Simulation summary

TiTaAl$_{4}$ [Amm2], (010) facet, 5.9 Å film
functional: PBEsol
work function Φ: 4.4 eV

IrNiGeSi [Pmn2$_{1}$], (100) facet, 7.1 Å film
functional: PBE
work function Φ: 4.7 eV